Sc3S4 in I4/mmm, -1.6% biaxial strain in the (100) plane | PBEsol | volume 18.4 Å³ per atom
AlGa2InP4 in R3m, No. 160 | HSE06 | theoretical smallest direct gap 2.152 eV
AlScN2 in P3m1, No. 156, uniaxial strain ε = -2.25% along [11-20] | evGW@r2SCAN | theoretical band gap 4.84 eV
InBSb2 in P-4m2, No. 115, uniaxial strain ε = -1.6% along [001] | WC | density of states within about 0.2 eV of the Fermi level 0.124 states/eV per atom
TiVIr2O8 in Immm | SCAN | net moment 0.04 μB per atom
TeO3 in R-3c, No. 167, biaxially strained by +0.8% in the (10-10) plane | r2SCAN | static permittivity 12.9
Sn2LaNaO6 in R3, No. 146, constrained to the NaLaTi2O6 lattice | HSE12s | lowest optical phonon at the zone centre (negative if imaginary) 19.65 cm⁻¹
Ir3Pd3GeSi2 in P-6, No. 174 | HSE06 (remark: doubtful: it includes the strain energy of another functional's geometry) | energy of formation -0.59 eV per atom